First-principles data

crystal  case  experimental value  functional  theoretical band gap [eV]
orthorhombic platinum monosilicide  (110) face, 9.1 Å film  bulk PtSi (B31, Pnma): band gap 0 eV (a metal, no gap)  WC  0.0